First-principles data

(111)-oriented Er2MgSe4 spinel surface by r²SCAN → adsorption energy of whole H2 in r2SCAN -0.24 eV
LaBi3Te6 (space group P21/m, #11) by r²SCAN → energy of the cheapest swap of two unlike atoms 0.48 eV
hardystonite (Ca2ZnSi2O7), compare: mixture by LDA against the same mixture relaxed again → energy in LDA above the mixture of its competing phases 14 meV per atom
Ba3La2(CO3)5F2 (space group C2/m, #12) by r²SCAN → density 4.70 g/cm³, energy above competing phases -1 meV/atom, cohesive energy 6.25 eV/atom
YSc3O6 (space group P21/m, #11) by r2SCAN (on a learned potential's structures, which DFT didn't relax again where its forces were small, with any size correction from that potential's own relaxations) (remark: here with no correction for the supercell's size) → migration barrier for interstitial Cu along the easiest path 1.176 eV
AsS2 (space group C2/m, #12) by r2SCAN+rVV10 → formation energy -0.08 eV per atom
SrHf(BO3)2 (space group R-3, #148), point defect V(Hf)^×, Hf-rich by r²SCAN → formation energy 17.35 eV
Hf3Zr2Ge3 (space group P63/mcm) by r²SCAN → adsorption energy of F by r2SCAN -2.866 eV
CsAs3O8 (space group C2/c) by r2SCAN+rVV10 → net magnetic moment 0.00 μB per atom
(NO2)SbF6 (nitryl hexafluoroantimonate) (space group Cmmm, #65), gap: G0W0 by the Bethe-Salpeter equation (on r2SCAN's bands) → binding energy of the lowest singlet exciton by the Bethe-Salpeter equation 3.325 eV, height of the first bright exciton above the lowest singlet 1582 meV, separation of the lowest singlet from the first that isn't dark 1354 meV, total oscillator strength of the first bright exciton 0.14 per nm³, best-polarised oscillator strength of the first bright exciton 0.4 per nm³, height of the lowest singlet exciton above the lowest triplet 1431.1 meV
DyPt2Si2 (space group P4/nmm, #129) by r²SCAN (remark: 4f levels left out) → computed band gap 0.00 eV
Fe5Ir3 (space group Cmmm, #65) by r²SCAN → formation energy -0.17 eV per atom